Relaxed structures from a DFT study of a free-standing (100) film of 6 cation layers cut from body-centred tetragonal (P42/mnm) ZnO; indexed on a 5.5 × 5.5 × 3.3 Å cell, 2×1 cell, with 2 H2O taken up on each face per 36 Å² cell

They can include metastable forms, forms that only their symmetry keeps from distorting, and reference structures, such as a clean host or a free molecule. Many lattices were held, and may come from another functional. Learned potentials proposed many of the starting structures, and made any amorphous part.

A film (8 H, 28 O and 24 Zn atoms), relaxed in r2SCAN+rVV10:
60
Lattice="6.5086 0 0 0 5.4922 0 0 0 33.5" pbc="T T F"
H 1.462 2.076 7.021
H 3.615 2.158 7.635
O 4.616 2.133 7.78
O 1.997 2.235 7.803
H 4.82 3.04 8.098
H 1.714 4.022 8.574
Zn 1.659 1.116 9.36
O 1.661 4.532 9.416
O 4.892 4.508 9.406
Zn 4.871 0.942 9.464
O 0.008 1.727 10.21
Zn 6.457 3.744 10.199
O 3.264 1.713 10.318
Zn 3.36 3.723 10.256
Zn 0.023 1.752 12.211
O 0.027 3.778 12.192
O 3.271 3.781 12.24
Zn 3.267 1.749 12.287
O 1.628 1.026 13.021
O 4.916 1.029 13.009
Zn 1.639 4.512 12.983
Zn 4.912 4.513 12.974
Zn 1.64 0.987 15.022
Zn 4.902 0.987 15.011
O 1.643 4.468 14.986
O 4.899 4.468 14.977
Zn 0.015 3.73 15.728
Zn 3.273 3.731 15.729
O 0.015 1.724 15.767
O 3.273 1.723 15.761
O 0.01 3.773 17.73
O 3.268 3.774 17.737
Zn 0.012 1.766 17.769
Zn 3.27 1.765 17.769
O 1.64 1.029 18.512
O 4.896 1.029 18.521
Zn 1.635 4.511 18.475
Zn 4.898 4.51 18.486
Zn 1.631 0.987 20.516
Zn 4.904 0.986 20.525
O 1.618 4.473 20.475
O 4.906 4.47 20.487
Zn 3.257 3.752 21.21
O 0.018 1.723 21.307
O 3.263 1.721 21.258
Zn 0.014 3.749 21.286
Zn 3.346 1.787 23.243
O 3.249 3.797 23.178
Zn 6.442 1.766 23.3
O 6.503 3.783 23.286
Zn 4.857 4.57 24.032
O 1.647 0.98 24.083
O 4.877 1.003 24.095
Zn 1.645 4.397 24.136
H 1.699 1.49 24.925
H 4.805 2.476 25.404
O 1.984 3.285 25.696
O 4.601 3.384 25.718
H 3.599 3.36 25.862
H 1.451 3.449 26.479

A film (8 H, 28 O and 24 Zn atoms), relaxed in r2SCAN+rVV10:
60
Lattice="6.5086 0 0 0 5.4922 0 0 0 33.1" pbc="T T F"
H 4.707 2.064 7.015
H 0.349 2.151 7.631
O 1.35 2.128 7.776
O 5.24 2.226 7.798
H 1.553 3.034 8.094
H 4.954 4.014 8.568
Zn 4.901 1.109 9.356
O 1.622 4.503 9.402
O 4.9 4.525 9.409
Zn 1.603 0.936 9.458
O 3.25 1.721 10.203
Zn 0.09 3.719 10.25
Zn 3.189 3.737 10.192
O 6.505 1.709 10.313
Zn 3.26 1.749 12.204
O 0 3.778 12.235
O 3.265 3.773 12.185
Zn 6.503 1.747 12.282
O 1.644 1.026 13.002
O 4.864 1.022 13.012
Zn 1.643 4.511 12.965
Zn 4.875 4.509 12.978
Zn 1.632 0.986 15.004
Zn 4.872 0.986 15.012
O 1.63 4.468 14.971
O 4.876 4.468 14.981
O 0 1.723 15.741
Zn 0.001 3.73 15.713
Zn 3.251 3.729 15.73
O 3.251 1.725 15.761
Zn 6.503 1.758 17.748
O 3.247 3.765 17.735
O 6.503 3.764 17.722
Zn 3.247 1.758 17.765
O 1.618 1.018 18.498
O 4.879 1.018 18.496
Zn 1.617 4.503 18.473
Zn 4.878 4.503 18.471
Zn 1.619 0.984 20.503
Zn 4.877 0.984 20.501
O 1.616 4.47 20.479
O 4.874 4.47 20.477
O 3.249 1.721 21.245
Zn 3.245 3.731 21.224
Zn 6.498 3.73 21.23
O 6.502 1.722 21.253
Zn 3.257 1.726 23.247
O 3.244 3.775 23.222
O 6.498 3.775 23.23
Zn 0 1.726 23.257
Zn 1.621 4.588 23.927
Zn 4.872 4.587 23.931
O 1.63 1.024 24.062
O 4.88 1.022 24.062
H 1.634 2.303 25.159
H 4.87 2.31 25.166
O 1.645 3.198 25.631
O 4.864 3.205 25.634
H 0.792 3.244 26.085
H 3.993 3.249 26.054

A film (8 H, 28 O and 24 Zn atoms), relaxed in r2SCAN+rVV10:
60
Lattice="6.5086 0 0 0 5.4922 0 0 0 33.5" pbc="T T F"
H 1.384 1.993 7.024
H 4.407 0.452 7.165
O 4.437 1.339 7.542
H 3.47 1.685 7.511
O 1.997 2.124 7.753
H 1.701 4.034 8.56
Zn 1.638 1.101 9.377
O 1.642 4.519 9.409
Zn 4.854 0.946 9.55
O 4.877 4.529 9.498
O -0.001 1.728 10.212
Zn 6.434 3.732 10.198
O 3.236 1.729 10.309
Zn 3.346 3.722 10.253
Zn 0.008 1.755 12.226
O 0.014 3.767 12.204
Zn 3.241 1.755 12.291
O 3.245 3.774 12.25
O 1.61 1.019 13.022
O 4.893 1.024 12.996
Zn 1.619 4.505 12.996
Zn 4.893 4.508 12.962
Zn 1.617 0.987 15.026
Zn 4.877 0.986 15
O 1.621 4.472 14.998
O 4.877 4.47 14.971
Zn 3.255 3.732 15.728
Zn 6.496 3.732 15.728
O 3.253 1.725 15.755
O 6.496 1.726 15.759
O 3.249 3.771 17.737
O 6.495 3.769 17.73
Zn 3.249 1.763 17.765
Zn 6.495 1.764 17.763
O 1.617 1.026 18.503
O 4.874 1.025 18.518
Zn 1.613 4.507 18.47
Zn 4.876 4.507 18.489
Zn 1.613 0.984 20.506
Zn 4.888 0.983 20.523
O 1.603 4.469 20.472
O 4.891 4.467 20.489
Zn 3.24 3.746 21.21
O 0.003 1.719 21.302
O 3.245 1.715 21.252
Zn -0.001 3.744 21.285
Zn 3.337 1.77 23.237
O 3.245 3.78 23.178
Zn 6.437 1.752 23.295
O 6.5 3.768 23.285
Zn 4.853 4.552 24.03
O 1.64 0.963 24.079
O 4.87 0.986 24.085
Zn 1.642 4.378 24.136
H 1.693 1.474 24.92
H 4.802 2.454 25.395
O 1.981 3.261 25.693
O 4.6 3.361 25.713
H 3.598 3.337 25.858
H 1.449 3.423 26.476
